Compound  Symmetry  Theory  ΔEf [eV/atom]
triclinic Na5W14O44  P-1  r²SCAN+U  -2.22